Simulation summary

According to r2SCAN, for the best-conducting or the mean polarisation, NbSe5 (space group C2/m) (remark: above a zero of ε1 at 7.75 eV that is too damped to count) has an energy of the lowest plasmon for the best-conducting or the mean polarisation of 19.87 eV.
At the r2SCAN, for the best-conducting or the mean polarisation level, Zr₂Se (space group Pnnm) (remark: above a zero of ε1 at 1.18 eV that is too damped to count) shows an energy of the lowest plasmon for the best-conducting or the mean polarisation of 19.07 eV.
According to r2SCAN+rVV10, for the best-conducting or the mean polarisation, In3Te2Se2 (space group R-3m) (remark: above a zero of ε1 at 1.04 eV that is too damped to count) has an energy of the lowest plasmon for the best-conducting or the mean polarisation of 14.83 eV.
According to r2SCAN, for the best-conducting or the mean polarisation, ScPdZn (space group Cmcm) (remark: above a zero of ε1 at 2.30 eV that is too damped to count) has an energy of the lowest plasmon for the best-conducting or the mean polarisation of 12.51 eV.
At the r2SCAN, for the best-conducting or the mean polarisation level, Zr₂FeGe₂ (space group C2/m) (remark: above a zero of ε1 at 0.70 eV that is too damped to count) shows an energy of the lowest plasmon for the best-conducting or the mean polarisation of 17.86 eV.
At the r2SCAN, for the best-conducting or the mean polarisation level, TmIr₃B₂ (space group P6/mmm) (remark: above a zero of ε1 at 2.89 eV that is too damped to count) shows an energy of the lowest plasmon for the best-conducting or the mean polarisation of 10.94 eV.
According to r2SCAN, for the best-conducting or the mean polarisation, Zr₈C₅ (space group R3̄m) (remark: above a zero of ε1 at 1.50 eV that is too damped to count) has an energy of the lowest plasmon for the best-conducting or the mean polarisation of 16.64 eV.
At the PBEsol, for the best-conducting or the mean polarisation level, Tm₆Ni₂Sn (space group Immm) (wavelength: 633, thickness: 10) (remark: above a zero of ε1 at 1.43 eV that is too damped to count) shows an energy of the lowest plasmon for the best-conducting or the mean polarisation of 13.86 eV.